DFT results

Formula, Space group, Method, Magnetic moment [μB/atom]
NaLiMgS2, "P3m1, #156", r²SCAN, 0.00